Simulation summary

Q: What does HISS give for C18H14O2S2 [P-1] (under 2 GPa)?
A: The calculated lowest direct bandgap is 1.693 eV and the direction-averaged hole mass mh (harmonic mean) is 1.343 m_e.

Q: What does HSE give for Sc2As2Se3Te3 [Pm] (at 4 GPa)?
A: The calculated lowest direct bandgap is 0.578 eV.